Computed values

CdZn$_3$S$_3$Te [P3m1, no. 156], substitutional arsenic impurity at the tellurium site, substituted fraction x = 1/4 | SevenNet-l3i5 (machine-learned potential) | substitution energy: 0.7 eV